Calculated properties

MoVGe₄ in P2₁/m, uniaxial [100] strain of -3% / PBEsol / longest V–neighbour distance in the first coordination sphere: 2.880 angstrom / mean ε_trans: 0.850 %
NaLiV2Se4 in P2/m, -0.75% uniaxial strain along [001] / PBEsol / longest V–neighbour distance in the first coordination sphere: 2.602 angstrom / mean ε_trans: 0.212 %
VTiO₄ in Pc, (001) biaxial strain, ε = +0.75% / PBE / longest V–neighbour distance in the first coordination sphere: 2.056 angstrom / (001) out-of-plane strain: -0.520 %
Nb2TiVSi4 in Pmm2, +1.2% uniaxial strain along [100] / PBEsol / longest V–neighbour distance in the first coordination sphere: 2.851 angstrom / mean ε_trans: -0.586 %
PtVTe₄ in P2/m, (001) biaxial strain, ε = +2% / PBE+D3(BJ) / longest V–neighbour distance in the first coordination sphere: 2.724 angstrom / (001) out-of-plane strain: -2.195 %
NiCo₄V₃Si₄ in Pm, (001) biaxial strain, ε = -0.8% / PBE / longest V–neighbour distance in the first coordination sphere: 3.110 angstrom / (001) out-of-plane strain: 0.733 %
VCa₂N₃ in C2/c, (001) biaxial strain, ε = +2.25% / PBEsol / longest V–neighbour distance in the first coordination sphere: 1.864 angstrom / (001) out-of-plane strain: -1.265 %
NiCo₂VSi₂ in Pmn2₁, pressurized to 2 GPa / PBE / longest V–neighbour distance in the first coordination sphere: 2.852 angstrom / (V − V0)/V0: -0.969 %
VScSi₂ in Pmma / PBE / longest V–neighbour distance in the first coordination sphere: 2.620 angstrom
VHfS2Se2, sheet, +1.5% biaxial strain in its plane / PBE (remark: doubtful) / longest V–neighbour distance in the first coordination sphere: 2.576 angstrom
TaVO₄ in Cmmm, uniaxial [001] strain of +1.2% / PBE / longest V–neighbour distance in the first coordination sphere: 2.050 angstrom / mean ε_trans: -0.403 %
VScGe₄ in F222, (010) biaxial strain, ε = -0.5% / PBE / longest V–neighbour distance in the first coordination sphere: 2.924 angstrom / (010) out-of-plane strain: 0.173 %
VTa₃O₁₀ in Amm2, (100) biaxial strain, ε = +2.25% / PBE / longest V–neighbour distance in the first coordination sphere: 2.010 angstrom / (100) out-of-plane strain: -0.180 %
NbVSe₄ in Cmmm, (001) biaxial strain, ε = +1% / PBEsol / longest V–neighbour distance in the first coordination sphere: 2.508 angstrom / (001) out-of-plane strain: -0.742 %
WVN₂ in Imm2 / PBE / longest V–neighbour distance in the first coordination sphere: 2.143 angstrom
VMo₂WS₈ in Pmm2, (001) biaxial strain, ε = +3% / PBE+D3(BJ) / longest V–neighbour distance in the first coordination sphere: 2.360 angstrom / (001) out-of-plane strain: -0.833 %
V₂TiHfO₈ in P2, (001) biaxial strain, ε = +0.8% / PBE / longest V–neighbour distance in the first coordination sphere: 2.001 angstrom / (001) out-of-plane strain: -0.980 %
SnVS₄ in P2/m, uniaxial [001] strain of -1.6% / PBE+D3(BJ) / longest V–neighbour distance in the first coordination sphere: 2.396 angstrom / mean ε_trans: 0.530 %
Ti3VO8 in C222 / PBEsol / longest V–neighbour distance in the first coordination sphere: 1.945 angstrom
CuV2O6 in P-1 / PBEsol / longest V–neighbour distance in the first coordination sphere: 1.985 angstrom
VGaY₂O₇ in Cm, uniaxial [010] strain of -2.25% / PBEsol / longest V–neighbour distance in the first coordination sphere: 1.741 angstrom / mean ε_trans: 0.807 %
VNb₃O₈ in Cmmm, uniaxial [001] strain of +1.2% / r2SCAN / longest V–neighbour distance in the first coordination sphere: 2.083 angstrom / mean ε_trans: -0.386 %
V2SnGe in Pmmm, at 8 GPa / PBEsol / longest V–neighbour distance in the first coordination sphere: 2.979 angstrom / (V − V0)/V0: -5.005 %
MnVO4 in Cmmm, +2% biaxial strain in the (001) plane / PBE / longest V–neighbour distance in the first coordination sphere: 1.958 angstrom / (001) out-of-plane strain: -1.276 %